First-principles data

Calculations on tetragonal Ba₂PdH₄ (No. 139) with PBEsol yield a formation enthalpy of -0.55 eV per atom.
Calculations on rhombohedral Cd₆HgSe₃Te₄ (No. 160) with HISS yield a calculated E_g of 1.07 eV.
With MACE-MPA-0 (machine-learned potential), we obtain for MgZr3C (Pm-3m) an arithmetic mean of the Voigt and Reuss shear moduli of 56.34 GPa, an aggregate Young's modulus Y (VRH) of 144.9 GPa, a second-order elastic constant C11 of 180.4 GPa, a second-order elastic constant C12 of 78.95 GPa, a second-order elastic constant C44 of 60.45 GPa and a polycrystalline Poisson's ratio ν (Hill average) of 0.286.
With HSE06, we obtain for InAl2As2P (Pm) a calculated smallest direct gap of 2.243 eV.
Calculations on monoclinic Ga₄N₂PAs (No. 6) with HSE06 (remark: without LO-TO splitting) yield a highest phonon wavenumber at q = 0 (without LO–TO splitting) of 590 1/cm.
With LDA, we obtain for tetragonal SnSi₅ (No. 119) (+3.6% [110] uniaxial strain) (remark: doubtful: the gap is so narrow that the bands may be crossed or inverted) a calculated smallest direct gap of 0.041 eV.
Calculations on tetragonal MgFeNi₂C (No. 123) with LDA yield a formation enthalpy of -0.18 eV per atom.
Calculations on orthorhombic Tl₃H₂F (No. 71) (at 1.5 gigapascals) with PBEsol (remark: without LO-TO splitting) yield a highest phonon wavenumber at q = 0 (without LO–TO splitting) of 601 1/cm.
Calculations on K2Cd2OSe2 (C2/m) (+3% biaxial strain in the (010) plane) with r2SCAN+rVV10 yield a V/N of 25.7 Å3/atom.
Calculations on monoclinic RbNaSb₂S₄ (No. 5) with SG4 yield a hole effective mass m_h* harmonically averaged over directions of 0.806 m₀.
Calculations on tetragonal Pb₂In₂O₅ (No. 123) with MACE-MPA-0 (machine-learned potential) (remark: without LO-TO splitting) yield a highest phonon wavenumber at q = 0 (without LO–TO splitting) of 652 1/cm.
With HSE06, we obtain for tetragonal TiNbZn₂ (No. 123) (+1% [100] uniaxial strain) a V/N of 15.7 Å3/atom.
Calculations on tetragonal HfZrO₄ (No. 119) (-0.75% (001) biaxial strain) with PBEsol yield a calculated E_g of 4.12 eV.
Calculations on trigonal Pt₅S₃Se₅Te₂ (No. 156) (at 6 gigapascals) with HSE06+D3(BJ) yield a DOS near E_F (about ±0.4 eV) of 0.215 states/eV per atom.
With r2SCAN+D3(BJ)-ATM, we obtain for MAX-phase Nb₂GaC (+1.2% (112̄0) biaxial strain) a DOS near E_F (about ±0.2 eV) of 0.419 states/eV per atom, a strain energy of 4.515 meV per atom and an average in-plane stress (σ_xx + σ_yy)/2 (tensile > 0) of 4.246 GPa.
Calculations on triclinic GaFeN₈ (No. 2) with PBEsol+DMFT yield a largest screened d-shell local moment in the paramagnetic phase of 0.160 Bohr magnetons, a max. instantaneous d moment of 1.337 Bohr magnetons and a quasiparticle mass renormalization of 1.150.
With HSE06, we obtain for trigonal SrMg₂AsBi (No. 156) (with the lattice vectors of CaMg₂AsBi) a calculated E_g of 1.28 eV.
With r2SCAN, we obtain for rhombohedral Ca₂SSe (No. 166) (-0.75% (0001) biaxial strain) a calculated E_g of 2.51 eV.
Calculations on monoclinic TiWSTe₃ (No. 8) with rVV10 yield a V/N of 25.4 Å3/atom.
Calculations on HfW2N2 (Immm) with PBEsol yield a longitudinal wave velocity of the polycrystalline aggregate of 5.571 km/s, a transverse sound velocity v_t of the polycrystalline aggregate of 2.860 km/s and a Debye temperature from elastic constants of 419.2 K.
Calculations on orthorhombic FrNiH (No. 63) with PBEsol yield a lowest zone-center optical phonon frequency (negative if imaginary) of 41.89 1/cm.
Calculations on tetragonal HfScTi₂P₂ (No. 99) with PBEsol yield a V/N of 15.8 Å3/atom.
Calculations on tetragonal SrCoZn₆ (No. 123) with PET-OMat-S (machine-learned potential) yield an arithmetic mean of the Voigt and Reuss shear moduli of 13.16 GPa, an aggregate Young's modulus Y (VRH) of 36.71 GPa, a second-order elastic constant C11 of 89.02 GPa, a second-order elastic constant C12 of 38.29 GPa, a second-order elastic constant C13 of 47.91 GPa and a second-order elastic constant C33 of 78.66 GPa.
Calculations on SrAuCuSi2 (I-4m2) (-0.8% uniaxial strain along [001]) with MS0 yield a V/N of 18.3 Å3/atom.